Calculated properties

Ca3La3Rh3PdPt2 (space group C2) was studied in PET-OMat-S (machine-learned potential), where its bulk modulus B equals 65 GPa.
Pd5ZnAs (space group P4/mmm) was studied in PET-OMat-S (machine-learned potential), where its bulk modulus B equals 145 GPa.
Within DFT (PBEsol), K2AcLaO4 (space group P2/m) is found to have a bulk modulus B of 66 GPa.
Bi2InSbSe6 (space group Pm) was studied in PET-OMat-S (machine-learned potential), where its bulk modulus B equals 21 GPa.
Within PET-OMat-S (machine-learned potential), MoMgZn2 (space group P4/mmm) is found to have a bulk modulus B of 87 GPa.
Within DFT (PBEsol), YNi2Cu4 (space group I4/mmm) is found to have a bulk modulus B of 147 GPa.
Within HSE06 hybrid DFT, HfTi2C3 (space group P-3m1) is found to have a bulk modulus B of 203 GPa.
Zr8Se3S (space group Imm2) was studied in PET-MAD-S 1.6 (machine-learned potential), where its bulk modulus B equals 102 GPa.
Within PET-OMat-S (machine-learned potential), Sr3Ag2Zn2P4 (space group P-3m1) is found to have a bulk modulus B of 58 GPa.
AuCuAl (space group Ama2) was studied in PET-MAD-S 1.6 (machine-learned potential), where its bulk modulus B equals 128 GPa.
NiB (space group I41/amd) was studied in PET-OMAD-S (machine-learned potential), where its bulk modulus B equals 271 GPa.
Al4PAs2Sb (space group P-42m) was studied in GAM, where its bulk modulus B equals 61 GPa.
BaMnGa2Ge (space group P4/mmm) was studied in WC, where its bulk modulus B equals 81 GPa.
BeZnSeTe (space group P3m1) was studied in DFT (PBEsol), where its bulk modulus B equals 63 GPa.
Within rVV10, Zr3STe5 (space group P3m1) is found to have a bulk modulus B of 31 GPa.
CuGaAl (space group F-43m) was studied in SevenNet-0 (machine-learned potential), where its bulk modulus B equals 92 GPa.